DFT results

- Ca1 Pd1 Sn2 (space group Cmcm, #63): Ziman's formula (on r2SCAN's electron-phonon coupling, with PBEsol's spin-orbit correction) relative increase in electron-phonon resistivity with temperature at 300 K in r²SCAN (spin-orbit correction included, if any) 0.345 % per K
- Ag1 Ba1 Ga6 (space group P4/mmm, #123), (110) slab: r2SCAN surface energy σ 0.83 J m⁻²
- ScPtAl (space group Pnma): r2SCAN D_calc 8.47 g/cm³, decomposition energy ΔEd (compound minus competing phases) -94 meV per atom, cohesive energy Ec 5.66 eV/atom, DOS at the Fermi level 0.43 per eV per atom
- Al2 C1 O1 Ti4 (space group P-3m1, #164), spin-orbit: if heavy: isotropic Eliashberg theory in r2SCAN superconducting Tc within the isotropic approximation to Eliashberg theory 0.2 K
- N3 Sc1 Y2 (space group P-3m1, #164): Boltzmann equation in the hybrid HSE06 fractional contribution of the wave-like channel to κph at T = 300 K (BTE, HSE06 force constants) 3.78 %, lattice thermal conductivity anisotropy κ_max/κ_min at 300 K (HSE06) 1.06, lowest principal lattice thermal conductivity κ_lat at T = 300 K with the HSE06 hybrid functional 12.04 W/m·K, HSE06 average phonon linewidth-to-frequency ratio at 300 K 2.0 %, average κL at 300 K (HSE06, BTE) 12.53 W/m·K
- double perovskite Ba2GdNbO6 (space group I4/m, #87): r2SCAN (remark: the magnetic order is undecided) highest magnetic moment on any atom 6.84 μB, magnetic polarization J 0.53 T, magnetic energy difference ΔE = E_other − EFM (lowest-energy other order) 0.0 meV per magnetic atom
- Cd1 Cs1 Nd1 Te3 (space group Cmcm, #63): Boltzmann equation in r2SCAN+rVV10 relative coherence contribution to the lattice thermal conductivity at 300 K (dispersion-corrected r2SCAN) 8.13 %, highest-to-lowest directional ratio of lattice thermal conductivity κl at 300 K obtained by solving the BTE with r2SCAN force constants 3.52, κ_lat along the lowest-conductivity axis (T = 300 K, BTE, r²SCAN) 0.40 W/m·K, mean relative phonon linewidth at 300 K (dispersion-corrected r2SCAN) 2.4 %, isotropic average of the lattice thermal conductivity tensor at 300 K (Boltzmann transport, r2SCAN meta-GGA) 0.91 W/m·K
- Ag1 As2 In3 Se2 (space group P-4m2, #115): r2SCAN+rVV10 net magnetic moment μ 0.00 μB/atom